amorphous InGaZnO4, O atom (bonded to 2 In and 2 Zn; 2.89 Å from the defect) at interstitial H (charge -1; as H on metal; nearest metals Zn at 1.8 Å, In at 1.8 Å, In at 2.6 Å, In at 3.2 Å and Ga at 3.3 Å) / DFT-r2SCAN (remark: such values missed their lab check; a learned potential made the glass; usually not the lowest form at this charge; includes a lasting rearrangement of the glass; the sign means little, as η is near 1) / C_Q (e²qQ/h) of ¹⁷O: 3.48 MHz / asymmetry parameter η of the electric field gradient tensor: 0.94